Simulation summary

## film of I4/m Ta$_4$N$_5$(001) on Fm-3m NaF(100)
r²SCAN+rVV10 results
remark: this method failed a lab check: work of separation
ideal work of separation: 0.630 J/m²